Simulation summary

[OFR2] tetragonal ordered Sr2Ag3Al0.5Ga0.5Sn4 (I-42m, no. 121) (remark: doubtful: it includes the strain energy of another functional's geometry): Sr2Ag3AlSn4–Sr2Ag3GaSn4 mixing energy (P-4m2 endmembers as reference) = 0.197 meV per atom